Ca2O(OH)2 (P-3m1, no. 164)
functional: r2SCAN+U, scaled to measurement
r2SCAN+U-derived photon energy of Mn(II) emission: 1.76 eV

BaCdGeS4 (Ama2, no. 40), ion: Mn2+
functional: r2SCAN+U, scaled to measurement
r2SCAN+U-derived photon energy of Mn(II) emission: 1.84 eV

MgMoO4·H2O (C2/c, no. 15)
functional: r2SCAN+U, scaled to measurement
r2SCAN+U-derived photon energy of Mn(II) emission: 1.57 eV

K2CdP2O7 (P-421m, no. 113)
functional: r2SCAN+U, scaled to measurement
r2SCAN+U-derived photon energy of Mn(II) emission: 2.13 eV

Cd2P2O7 (C2/m), ion: Mn2+
functional: r2SCAN+U, scaled to measurement
r2SCAN+U-derived photon energy of Mn(II) emission: 2.10 eV

CdZnSiS4 (I-4, no. 82), ion: Mn2+
functional: r2SCAN+U, scaled to measurement
r2SCAN+U-derived photon energy of Mn(II) emission: 2.09 eV